Simulation summary

## AgMnTeI in Cc
DFT-r2SCAN results
largest altermagnetic splitting: 0.32 eV
mean altermagnetic splitting: 0.073 eV
lead of the best altermagnetic order over the best other: 7.1 meV per magnetic atom

## 6H-perovskite Ba3LaRu2O9
DFT-r2SCAN results
volume: 15.5 Å³ per atom

## aluminum antimonide
HSE06 with spin-orbit coupling results
excess of the least direct gap over the band gap by HSE06 with spin-orbit coupling: 0.69 eV
narrowing of HSE06's band gap by spin-orbit coupling: 0.23 eV

## CsFe3O4 in I4_1/amd
r2SCAN+U results
formation energy: -1.52 eV per atom